- clean Mo(110) surface versus an a-SiO2 surface with 4.1 OH groups per nm², initial uptake of MoOCl4 after the inhibitor aniline (100 Pa; a full layer wherever it stays), precursor pressure of 10 Pa: transition-state theory on rev-vdW-DF2//r²SCAN+rVV10 (no better than guessing on published processes) (remark: this method missed its lab check on sticking probabilities; first steps on ideal surfaces, not a film's selectivity; one patch of a glass that a learned potential made; the slab has a lower form; this approach missed its lab check on selectivity; uptake on Mo(110) may be too high) log10 of the uptake rate ratio of Mo(110) to SiO2 at 250 °C 2.3